Calculated properties

Crystal  Symmetry  Case  Theory  Remark  Result
Cd2Zn3S2Te3  Cm  Ga substituting for Cd (next to 4 Te), 1 in 6  SevenNet-0 (machine-learned potential)  -  substitutional energy -0.1 eV
Cs3RbPd2H8  P-4  -  hybrid DFT (HSE06)  -  computed band-gap energy 4.2 eV
La$_3$CuGeS$_7$  P6$_3$  Bi on the S site (site 2 of 3), 1/14 substitution  PBEsol+U  doubtful  net spin magnetization integrated over the cell 0.500 Bohr magnetons; maximum local spin moment 0.184 Bohr magnetons
Ni$_6$AuZn$_5$  P2/m  -  DFT (r2SCAN)  -  a 4.230 angstrom; length of lattice vector b 5.458 angstrom; cell length c 6.321 angstrom
Mg$_2$CdY$_3$Au$_2$Ag  Amm2  -  MACE-MPA-0 (machine-learned potential)  -  S-wave velocity of the polycrystalline material 1.809 km s⁻¹; elastic Debye temperature θ$_D$ 211.5 K
Ti$_2$Zn$_3$Al$_3$  Pmmm  neutral Zn vacancy (next to 6 Al, 4 Ti and 2 Zn), 32-atom simulation cell, with respect to the elemental phases  OFR2  doubtful: it includes the strain energy of another functional's geometry  formation energy E$_f$ 1.8 eV
LaRuSn(0 0 1) slab  C2/m  film 5.0 angstroms in thickness  PET-OMAD-S (machine-learned potential)  -  surface energy σ 0.7 J m⁻²
BaAu$_2$F$_{12}$  P$\bar{4}$m2  -  PET-MAD-S 1.6+D3(BJ) (machine-learned potential)  -  ΔH$_f$ -1.7 eV per atom
BaPd$_2$Ge  R$\bar{3}$m  -  PET-OMAD-S (machine-learned potential)  -  shear modulus (VRH average) 21.22 GPa; VRH-averaged elastic modulus E 57.29 GPa; elastic constant C$_{11}$ 121.0 GPa; elastic constant C$_{12}$ 63.76 GPa; elastic constant C$_{13}$ 36.44 GPa; elastic constant C$_{33}$ 80.84 GPa
Sr$_2$Zn$_2$As$_3$  C2/m  Ga on the Zn site (site 1 of 2), 1/12 substitution  r2SCAN+D3(BJ)  -  computed width of the largest electronic gap close to E$_F$ 0.255 eV; computed occupied-unoccupied gap 0.000 eV
ScRuPtSn  I$\bar{4}$m2  Ge on the Sn site, 1/8 substitution  DFT (r2SCAN)  -  DOS within ~0.4 eV of E$_F$ 0.268 states/eV per atom
Rh$_3$Pt(1 0 0) slab  I4/mmm  film 5.7 angstroms in thickness  vdW-DF-C09  -  E$_{vac}$ − E$_F$ 5.2 eV
CsBeBr$_3$  R3m  neutral Br vacancy, 35-atom simulation cell, with respect to the elemental phases  DFT (r2SCAN)  doubtful: it includes the strain energy of another functional's geometry  formation energy E$_f$ 3.9 eV
Sr$_8$Rh$_5$  Pm$\bar{3}$m  neutral Sr vacancy, strontium-rich, 26 atoms/cell  PET-MAD-S 1.6 (machine-learned potential)  -  formation energy E$_f$ 1.8 eV
ZrZn3  P63/mmc  Sc substituting for Zr, 1 in 6  DFT (r2SCAN)  -  a 5.844 angstrom; cell length c 4.330 angstrom; doped-site bond distance d$_{avg}$, averaged over the 12 nearest neighbours 2.851 angstrom; lattice volume change on a per-atom basis 0.015 %
TiRuGe  Pnma  neutral antisite Ge on the Ti sublattice, 24-atom simulation cell, with respect to the elemental phases  SOGGA  doubtful: it includes the strain energy of another functional's geometry  formation energy E$_f$ 2.2 eV
K$_3$TaSe$_2$Po$_2$  Fmm2  W on the Ta site, 1/4 substitution  vdW-DF-cx  doubtful: it includes the strain energy of another functional's geometry  substitutional energy 2.3 eV
Hf$_2$Au$_3$Cu  P4mm  -  HISS  -  DOS within ~0.2 eV of E$_F$ 0.346 states/eV per atom
Mo2HfTaC2N2  C2/m  -  PET-MAD-S 1.6 (machine-learned potential)  -  mean atomic volume 11 A^3/atom
ZnCd$_3$Si$_4$As$_8$  C2  -  hybrid DFT (HSE06)  -  Zn–neighbour distance averaged over the 4 closest atoms 2.522 angstrom; Cd–neighbour distance averaged over the 4 closest atoms 2.632 angstrom
Zn3N2  Ia-3  As substituting for N (site 2 of 2), 1 in 16  DFT (PBEsol)  -  substitutional energy 1.0 eV
Ti3WAl2C2  P3m1  -  MACE-MPA-0 (machine-learned potential)  -  lowest optical phonon frequency at Γ (imaginary shown as negative) 84.76 cm⁻¹
HgSnS  P3m1  -  LAK  -  directionally averaged hole effective mass (harmonic mean) 0.525 m0
Co$_2$NiGa$_3$(1 1 0) slab  P4/mmm  film 5.9 angstroms in thickness  HISS  -  DOS within ~0.2 eV of E$_F$ 0.245 states/eV per atom
AgBSe$_2$  P$\bar{1}$  two-dimensional (2D) nanosheet, 1 layer thick  N12-SX  -  computed E$_g$ (direct) 2.472 eV; directionally averaged hole effective mass (harmonic mean) 1.762 m0
TiNbAl$_2$  P4/mmm  Ta on the Nb site, 1/8 substitution  DFT (PBEsol)  -  substitutional energy 0.2 eV
Mg$_2$Ga$_5$  I4/mmm  neutral Ga vacancy (9-fold site), gallium-rich, 28 atoms/cell  hybrid DFT (HSE06)  doubtful: it includes the strain energy of another functional's geometry  formation energy E$_f$ 1.2 eV
Hf$_4$RhPd(1 0 0) slab  Cmmm  film 9.2 angstroms in thickness  DFT (PBEsol)  -  E$_{vac}$ − E$_F$ 4.0 eV
PdCo$_2$NiGe$_2$  P3m1  -  HISS  -  DOS within ~0.2 eV of E$_F$ 0.221 states/eV per atom; spin polarization near the Fermi level -11.42 %; maximum local spin moment 1.835 Bohr magnetons
SrAuF$_4$  I4/mcm  neutral antisite Au on the Sr sublattice, 24-atom simulation cell, with respect to the elemental phases  optB88-vdW  doubtful: it includes the strain energy of another functional's geometry  formation energy E$_f$ 10.3 eV
La$_2$GeS$_5$  Pbam  neutral Ge vacancy, 32-atom simulation cell  r2SCAN-L  -  net spin magnetization integrated over the cell 0.006 Bohr magnetons; maximum local spin moment 0.002 Bohr magnetons
Y$_2$Au$_2$SiGe  Cm  -  SCAN+rVV10  doubtful: the average over energy may be far from the value at the Fermi level itself, and can even change the other way  DOS within ~0.4 eV of E$_F$ 0.352 states/eV per atom